r2SCAN meta-GGA predicts that Sm2Hf2O5S2 (I4/mmm) has an electron effective mass m* of 0.57 m_e.